Calculated properties

formula & space group & method & remark & E$_f$ [eV per atom] & observed \\
\hline
SnS & Pm-3m & WC & - & -0.24 & SnS (Pnma): formation enthalpy = -100 kJ/mol, or -0.5182 eV/atom (298 K) \\
Ca$_3$ZnO$_4$ & Amm2, No. 38 & MACE-MPA-0 (machine-learned potential) & - & -2.55 & - \\
ScMnRuGe$_2$ & I-4m2, No. 119 & MACE-MPA-0 (machine-learned potential) & - & -0.50 & - \\
LiH3NBr & P21 & MACE-MPA-0+D3(BJ) (machine-learned potential) & - & -0.97 & - \\
NaHg2AlS4 & I-42m & LDA & doubtful: it includes the strain energy of another functional's geometry & -0.78 & - \\
N-Nb2O5 & C2/m & LDA & doubtful: it includes the strain energy of another functional's geometry & -3.04 & Nb2O5 (high-temperature form, P2/m): formation enthalpy = -454 kcal/mol, or -2.812 eV/atom (298 K) \\
Zr6GaAl & P-6m2 & r²SCAN & - & -0.32 & - \\
Pt$_2$Cu$_2$Mn & R-3m, No. 166 & PBEsol & not the ground state & 0.07 & - \\
HfZrO$_4$ (hafnium zirconate) & Cmmm, No. 65 & HSE06 & - & -3.67 & - \\
MnFeCo2Pt6 & P21/m & HSE06 & not the ground state; doubtful: it includes the strain energy of another functional's geometry & -0.51 & - \\
AlInPSb & Pm, No. 6 & r²SCAN & - & -0.33 & - \\
BaSr$_4$La & Amm2, No. 38 & BEEF-vdW & doubtful: it includes the strain energy of another functional's geometry & 0.10 & - \\